platinum (Fm-3m, No. 225), vacancy-trapped helium; PBEsol on rescaled r2SCAN geometries (remark: not checked against measurements; run without spin, though r2SCAN would give the crystal moments); log10 of the vacancies per host atom needed to trap half of the He (100 °C): -52.0; log10 of the vacancies per host atom needed to trap half of the He (400 °C): -28.5; log10 of the vacancies per host atom needed to trap half of the He (800 °C): -17.7
N on O's site in amorphous In-Ga-Zn oxide (In:Ga:Zn = 1:4:1), mean over sites; DD-PBE0 (remark: a learned potential made the glass; not checked against measurements, and a related check on crystals missed; a single hole may be bound too weakly); effective correlation energy U: 0.04 eV
ZrSi2 (Cmcm), P trapped at a vacancy of Zr, P next to 2 Si and 5 Zr, one Si atom moved from its own site to a site of Zr, including the vacancy's formation, P taken from P2 gas, removed Zr referred to the pure element; r2SCAN+rVV10 on rescaled r2SCAN geometries (remark: not checked against measurements); solution energy (without zero-point energy): 3.10 eV; solution energy (with zero-point energy from r2SCAN): 3.13 eV
gas-phase protolysis TiCpCl3 + CH3OH → Ti(CH3O)Cl3 + CpH; ωB97M-V//ωB97X-D3(BJ) (remark: this method missed its lab check on transition metals' reaction enthalpies); reaction enthalpy at 298 K: 12.3 kJ/mol; Gibbs energy of reaction at 100 °C and 1 bar: 7.0 kJ/mol; Gibbs energy of reaction at 200 °C and 1 bar: 6.6 kJ/mol; Gibbs energy of reaction at 300 °C and 1 bar: 6.3 kJ/mol; Gibbs energy of reaction at 400 °C and 1 bar: 6.1 kJ/mol
uncovered (111) face of copper, C atom (in C10H14CuO4; bonded to 3 H and C; one of 4 alike) of the adsorbed product of the step Cu(acac)2 → Cu(acac)* + acac*, adsorbed at an areal density of 1.14/nm²; RPBE ΔSCF on r2SCAN+rVV10 geometries (remark: not checked against measurements; the product may have lower forms; the hole is probably overscreened in this small cell); core-level C 1s binding-energy shift (relative to C bonded to 4 H in gaseous CH4, after adding the adsorbate-free surface's work function): -1.37 eV
Ti replacing Co at the Σ11 (113)[1-10] STGB in fluorite-structure CoSi2, substituted for Co where the boundary is most open, one solute atom per 0.94 nm² of grain boundary; DFT (r2SCAN) (remark: not checked against measurements); segregation energy from its most stable form, off the lattice sites beside an empty Co site, in bulk CoSi2 (negative if bound): -0.74 eV
Si2N2O (Cmc21), B on Si's site next to C on N's site, charge -1, spin 1/2, about C1 symmetry; r2SCAN on HSE06 geometries; net spin on all the B atoms: -0.01 electrons; net spin on all the C atoms: 0.79 electrons; net spin on all the N atoms: 0.09 electrons; net spin on all the O atoms: 0.07 electrons; net spin on all the Si atoms: 0.06 electrons
amorphous In-Ga-Zn oxide (In:Ga:Zn = 3:2:1), 16 O atoms (those within 4 Å of the defect) at an O vacancy holding one H (charge -1; as H on metal; the missing O was bonded to 1 In, 1 Ga and 1 Zn; nearest metals In at 1.7 Å, Ga at 1.8 Å, Ga at 2.7 Å, Ga at 3.1 Å and In at 3.7 Å); DFT (r2SCAN) (remark: not checked against measurements; a learned potential made the glass; metals trap two of the electrons, and in HSE06 such forms are almost never as stable as charge +1; includes a lasting rearrangement of the glass; without the cell's charged background, about 0.2 eV higher per unit of positive charge); mean initial-state O 1s binding-energy shift (relative to the same atoms without the defect): -0.05 eV
Ta-O bond breaking by HF(aq) in Ta2O5 modeled as a TaO(OH)2-OTaO(OH)2 cluster, with 4 extra explicit water molecules and 1 M etchant, route where the new group first attaches to the metal; PBE0-D3(BJ)/SMD//B3LYP-D4 (remark: this method missed its lab check; the vibrations don't confirm a saddle; includes the metal's uptake of water; the metal may hold too few waters; forms with a further bridge, which can be much lower, were left out); Gibbs energy of the third transition state relative to the separated reactants (Ta-O breaks, 25 °C): -46.8 kJ/mol
gas-phase dissociative electron attachment e⁻ + Zr(GeH3)(NMe2)3 → Zr(NMe2)3⁻ + GeH3; ωB97M-V//ωB97X-D3(BJ) (remark: not checked against measurements); thermochemical threshold energy at 0 K: 2.84 eV
gaseous C5F10O, name: perfluoro(3-methyl-2-butanone); G0W0@ωB97X-D3(BJ)//ωB97X-D3(BJ) (remark: not checked against measurements); binding energy of occupied level 12 (counted from the highest, with levels of like energy grouped): 20.3 eV; binding energy of occupied level 13 (counted from the highest, with levels of like energy grouped): 21.2 eV; binding energy of occupied level 14 (counted from the highest, with levels of like energy grouped): 21.6 eV; binding energy of occupied level 15 (counted from the highest, with levels of like energy grouped): 21.7 eV; binding energy of occupied level 16 (counted from the highest, with levels of like energy grouped): 22.6 eV; binding energy of occupied level 17 (counted from the highest, with levels of like energy grouped): 23.8 eV
RhCl(CO)2 on Rh(111) with 5.0 preadsorbed C2H5 per nm², slab area 1.01 × 10⁻¹⁴ cm² per cell; rev-vdW-DF2 (remark: the layer rearranges into a higher form than its reference, and a lower one may exist); shortest bond from adsorbate Rh to surface Rh: 2.60 Å; shortest bond from adsorbate C to surface Rh: 1.97 Å; shortest bond from adsorbate Cl to surface Rh: 2.46 Å; longest Rh-C bond length within the adsorbate: 1.97 Å; longest C-O bond length within the adsorbate: 1.19 Å; Rh-Cl bond length within the adsorbate: 2.56 Å
gaseous Y(SH)3, name: tris(sulfanyl)yttrium; binary-encounter-Bethe (BEB) theory on G0W0 levels//ωB97X-D3(BJ) (remark: not checked against measurements); electron-impact ionization rate coefficient (Maxwellian electrons, kT = 2 eV): 8.2e-16 m³/s; electron-impact ionization rate coefficient (Maxwellian electrons, kT = 3 eV): 6.1e-15 m³/s; electron-impact ionization rate coefficient (Maxwellian electrons, kT = 5 eV): 3.5e-14 m³/s; electron-impact ionization rate coefficient (Maxwellian electrons, kT = 10 eV): 1.5e-13 m³/s
La-doped anatase TiO2 with 1 La on the Ti sublattice and 1 Li at interstitial sites per 16 f.u., relaxed to zero stress, lowest-energy configuration sampled, SG P1, axes as in ideal anatase, a ≤ b; DFT (PBEsol) (remark: not checked against measurements); lattice constant a: 3.797 Å; lattice constant b: 3.822 Å; lattice constant c: 9.896 Å; volume per formula unit: 35.90 Å³; largest deviation of a cell angle from 90°: 0.2 degrees
NH2/H-terminated GaN(10-10) (one NH2 per surface Ga, one H per surface N), reaction N-H* + Ti(NMe2)4 → N-Ti(NMe2)3* + HNMe2 (first ligand exchange), simulation box cross-sectional area: 0.99 nm2; transition-state theory on r2SCAN+rVV10 (remark: this method missed its lab check on barriers); log10 of the rate constant of crossing the barrier in s⁻¹ (from the adsorbed state, 100 °C): 3.5; log10 of the rate constant of crossing the barrier in s⁻¹ (from the adsorbed state, 200 °C): 5.5; log10 of the rate constant of crossing the barrier in s⁻¹ (from the adsorbed state, 300 °C): 6.8; log10 of the rate constant of crossing the barrier in s⁻¹ (from the adsorbed state, 400 °C): 7.7
amorphous In2O3, O atom (bonded to 3 In; to 4 In without the defect; 3.68 Å from the defect) at interstitial H (charge -1; as H on metal; nearest metals In at 1.8 Å, In at 2.0 Å, In at 3.1 Å, In at 3.2 Å and In at 3.2 Å); HSE06 on r2SCAN geometries (remark: such values missed their lab check; a learned potential made the glass; usually not the lowest form at this charge); quadrupole coupling C_Q of ¹⁷O: 3.63 MHz
Mo2C (Pbcn), Zn on C's site; PBEsol on r2SCAN geometries (remark: not checked against measurements); solution energy (against bulk Zn and diamond): 4.98 eV
zirconium silicate (I41/amd, No. 141), La on the Zr site, charge +1, spin 1, about C1 symmetry, nucleus: La with 8 O at 2.30 to 2.60 Å, part of the defect, 4.86 Å from the atom with the most spin; hybrid DFT (HSE06) (remark: the defect's images may have set the spin's place; the isotropic part lacks core polarization); principal ¹³⁹La hyperfine value (smallest in size): -5.97 MHz; principal ¹³⁹La hyperfine value (middle in size): 14.2 MHz; principal ¹³⁹La hyperfine value (largest in size): -17.6 MHz
(001)-oriented ferroelectric KNbO3 film (P4mm) sandwiched between short-circuited TiN(001) electrodes, 16 cation planes thick, ending in NbO2 below and KO above, rock-salt TiN strained to fit the film, started as one domain, polarized away from the top interface; r2SCAN+rVV10 (remark: not checked against measurements; the electrode is strained by up to 6.0%; carriers spilled into the film in r2SCAN+rVV10, so barriers and fields reflect a pinned band edge, not the interface); out-of-plane zero-field polarization of the structure in the film's middle: 35.8 μC/cm²
β-Si3N4(0001) surface terminated with 6.0 NH2 and 6.0 NH per nm², band of the symmetric N-H stretch of weakly hydrogen-bonded NH2 bonded to Hf and Si (the higher in wavenumber of 2 such; one mode per cell) at the reacting site before the step N-HfCl(NH2)2* + NH3 → N-Hf(NH2)3* + HCl (earlier: HfCl4 binds at N-H and loses Cl as HCl, then NH3 replaces the grafted group's Cl with NH2, releasing HCl (twice)), computational cell 1.5 nm² in area; DFT (PBEsol) (remark: not checked against measurements; rough, from few k-points); infrared intensity (per cell, summed over both in-plane directions): 60 km/mol
Si vacancy with added 2 H near the interface of pseudomorphic Si0.5Ge0.5 on Si(001), in the silicon, 3.4 Å away from interface 1; HISS (remark: one site in one model; the defect moves or rebonds away from this site; not checked against measurements); binding energy (positive if bound) relative to 2 free H atoms (charge -1 before and after): 6.36 eV; binding energy (positive if bound) relative to 2 free H atoms (Fermi level at mid-gap of Si0.5Ge0.5): 6.41 eV
HfZrO4 (Pc), F on O's site next to Y on Hf's site, polar orthorhombic phase, Hf and Zr in alternate (001) planes, charge 0, on the O site with 2 Hf at 2.04 to 2.13 Å and 1 Zr at 2.17 Å, atom: F with 1 Y at 2.20 Å, 1 Hf at 2.22 Å, 1 Zr at 2.22 Å and 6 O at 2.41 to 2.77 Å, part of the defect; PBEsol ΔSCF on r2SCAN geometries (remark: such values missed their lab check, which had only other elements); core-level F 1s binding-energy shift (relative to F on O's site at charge +1): -0.15 eV
monoclinic hafnia, complex of Ti on the Hf site and Mg on the Hf site, M_tot = 0 μ_B at q = 0, M_tot = 1 μ_B at q = -1, metastable state at q = 0; hybrid DFT (HSE06) (remark: may be a broken-symmetry spin state; one charge is never the lowest (negative U); such energies were too low in their lab check); vertical emission energy if radiative (electron capture at charge 0): 4.08 eV
amorphous InZnO_x (In/Zn = 1/5), O atom (neighbours Zn at 1.96 Å (which has 4 O), Zn at 1.98 Å (4 O), Zn at 2.13 Å (4 O), In at 2.17 Å (5 O); 2.84 Å from the defect) at an O vacancy (charge 0; the missing O was bonded to 4 Zn; nearest metals Zn at 1.7 Å, Zn at 1.9 Å, Zn at 2.1 Å, Zn at 2.8 Å and Zn at 2.9 Å); r2SCAN with half a core hole (remark: such values missed their lab check; a learned potential made the glass; it may ionize in a larger cell); shift of the onset of the O K-edge absorption (relative to the same atom without the defect): 0.33 eV; shift of the centroid of the O K-edge absorption (relative to the same atom without the defect): -0.07 eV